First-principles data

- 3C-SiC (F-43m), vacancy of C next to interstitial H, 3C polytype, charge 0, spin 1/2, about C2v symmetry, nucleus: C with 4 Si at 1.87 to 1.89 Å, 1.87 Å from the atom with the most spin, mean of 4 alike: HSE06 ¹³C isotropic hyperfine parameter a_iso 7.79 MHz, ¹³C anisotropic hyperfine parameter b (A∥ = a + 2b) 2.07 MHz, net unpaired spin inside the atomic Voronoi polyhedron 0.018 electrons, atomic s spin population ρ_s (PAW sphere) 0.001 electrons, p-projected spin magnetization within the atom's PAW sphere 0.007 electrons